In2ZnN (Cmcm) by PET-OMat-S (machine-learned potential) => formation energy per atom 0.28 eV atom⁻¹
CdHgSeTe (P3m1) by BEEF-vdW => formation energy per atom -0.28 eV atom⁻¹
Ti3In5 (Cmmm) by MACE-MPA-0 (machine-learned potential) => formation energy per atom -0.07 eV atom⁻¹
Au2CdGeSe4 (Amm2) by BEEF-vdW => formation energy per atom -0.12 eV atom⁻¹
In2AlP2Sb (P-3m1) by hybrid DFT (HSE06) => formation energy per atom -0.10 eV atom⁻¹
IrNiSi (P4/nmm) by optB88-vdW (remark: doubtful: it includes the strain energy of another functional's geometry) => formation energy per atom -0.43 eV atom⁻¹
Hf3Ti3Ru4Ir2 (P4/mmm) by r²SCAN+rVV10 => formation energy per atom -0.84 eV atom⁻¹
Ti4GaSiC2 (P-6m2) by DFT (r2SCAN) => formation energy per atom -0.89 eV atom⁻¹
HfZrCuAgSn4 (Pmm2) by DFT (r2SCAN) => formation energy per atom -0.23 eV atom⁻¹
Fe2CoNi (I4/mmm) by PET-OMat-S (machine-learned potential) => formation energy per atom -0.01 eV atom⁻¹
Ca3SiO (Imma) by hybrid DFT (HSE06) (remark: doubtful: it includes the strain energy of another functional's geometry) => formation energy per atom -1.51 eV atom⁻¹
La2ZrO2 (I4/mmm) by hybrid DFT (HSE06) => formation energy per atom -1.82 eV atom⁻¹
Cd2Hg2ZnSe5 (I-4m2) by N12 => formation energy per atom -0.40 eV atom⁻¹
Cu3BiTe4 (I-42m) by DFT (PBEsol) => formation energy per atom -0.02 eV atom⁻¹
V2MoS2Se4 (P3m1) by r²SCAN+rVV10 => formation energy per atom -0.89 eV atom⁻¹
Hf3ZrO2Te2 (P3m1) by DFT (PBEsol) => formation energy per atom -1.36 eV atom⁻¹